DFT results

crystal	space group	method	electronic dielectric constant calculated with PBEsol
InSn2I5	I4/mcm	PBEsol, on the structure from r²SCAN+rVV10	8.9
RbLiHfSe3	Cmcm	PBEsol, on the structure from r²SCAN	7.31
Ge2ICl7	Cm	PBEsol, on the structure from rev-vdW-DF2	2.92
TlGaTe2	I4/mcm	PBEsol, on the structure from r²SCAN+rVV10	14.47